Computed values

We ran rSCAN on the (110) zinc-blende Si0.5Ge0.5 surface (hydrogen-terminated film, 3.9 Å thick) and found that its valence band maximum below the vacuum level is 5.20 eV.